{"formula": "YCu3AsP", "sg": "P3m1, trigonal", "case": "1 + 1 superlattice", "xc": "LDA", "formation energy from the elements [eV atom⁻¹]": -0.58}
{"formula": "α-PtO2", "sg": "P-3m1", "measured": "density 10.2 g/cm³, a = 3.1, c = 4.14 Å", "xc": "r²SCAN+rVV10", "density [g cm⁻³]": 11.10, "mean nearest-neighbour distance [angstrom]": 2.028, "unit cell dimension a [angstrom]": 3.122, "c [angstrom]": 4.025, "avg. distance from Pt to its 6 NNs [angstrom]": 2.028}
{"formula": "A15 Ta3Sb", "xc": "HSE06", "remark": "doubtful: it includes the strain energy of another functional's geometry", "formation energy from the elements [eV atom⁻¹]": -0.24}
{"formula": "dizirconium silicide (Zr2Si)", "sg": "P4/nmm, tetragonal", "measured": "Zr2Si (I4/mcm): formation enthalpy -210 kJ/mol (298 K)", "xc": "HSE06", "formation energy from the elements [eV atom⁻¹]": -0.73}